Simulation summary

PET-OMAD-S (machine-learned potential) predicts that B2 TiPt (Pm-3m) has an energy of formation of -0.76 eV/atom.
GGA-PBE predicts that TaW2Mo2C5 (P-6m2, no. 187) (remark: doubtful: it includes the strain energy of another functional's geometry) has an energy of formation of -0.20 eV/atom.
GGA-PBE predicts that VNbC2 (P-6m2, no. 187) has an energy of formation of -0.13 eV/atom.
LDA predicts that MgZnO2 (P3m1) has an energy of formation of -2.38 eV/atom.
PBE+U predicts that La2YCr3O9 (P63cm) has an energy of formation of -2.98 eV/atom.
SevenNet-0 (machine-learned potential) gives SrCaTi2O6 (I4mm, no. 107) an energy of formation of -3.16 eV/atom.
MACE-MPA-0 (machine-learned potential) predicts that tungsten diphosphide (WP2) (P63/mmc, no. 194) has an energy of formation of -0.37 eV/atom.
LDA gives Fe2Co2N (P4/mmm, no. 123) (remark: doubtful: it includes the strain energy of another functional's geometry) an energy of formation of -0.11 eV/atom.